r²SCAN+SOC gives B substituting for C (site 2 of 8) in WSi7C8 [Pm] (1 in 16) (remark: doubtful: it includes the strain energy of another functional's geometry) a substitutional energy of 1.29 eV.

HSE06 predicts that Bi at the Pb position (BiPb) in Y3PbC [Pm-3m] (site fraction 1/8) has a substitutional energy of 0.13 eV.

r²SCAN+SOC gives Ru at the Nb position (RuNb) in Nb4O5 [P42/nmc] (site fraction 1/16) (remark: doubtful: it includes the strain energy of another functional's geometry) a substitutional energy of 3.42 eV.

GGA-PBEsol predicts that Sn at the In position (SnIn) (next to 2 As and 2 P) in In4AlPAs4 [I-4m2] (site fraction 1/12) (remark: doubtful: it relaxed to a cell whose proportions differ from the given one's by over 8%) has a substitutional energy of 0.96 eV.

GGA-PBEsol gives S substituting for O (next to 2 Nb and 1 V) in VNbO4 [P2/c] (1 in 16) a substitutional energy of 3.97 eV.

MACE-MPA-0 (machine-learned potential) predicts that Zn at the Pt position (ZnPt) (next to 2 Al, 4 Pt, 4 Sc and 1 Si) in Sc2Pt4AlSi [Amm2] (site fraction 1/24) has a substitutional energy of 1.36 eV.

r²SCAN gives Pb at the Mg position (PbMg) in Mg4IrCu [I422] (site fraction 1/32) a substitutional energy of 0.54 eV.

PET-MAD-S 1.6 (machine-learned potential) predicts that Al at the Hg position (AlHg) (site 1 of 3) in Cd3Hg3S5Se [P1] (site fraction 1/9) has a substitutional energy of -2.44 eV.

r²SCAN+rVV10 predicts that Rh at the Ti position (RhTi) in C15 TiCr2 (site fraction 1/8) has a substitutional energy of 0.61 eV.

PET-OMat-S (machine-learned potential) predicts that Mn at the Ge position (MnGe) in Cd2GeAs4 [Pnma] (site fraction 1/4) has a substitutional energy of 1.00 eV.

r²SCAN gives Zr at the Eu position (ZrEu) in EuIrAl4Si2 [P4/mmm] (site fraction 1/4) a substitutional energy of 1.75 eV.

PET-MAD-S 1.6 (machine-learned potential) gives Cs substituting for Rb (next to 1 S and 5 Se) in Rb2Sb2SSe3 [P1] (1 in 8) a substitutional energy of 0.01 eV.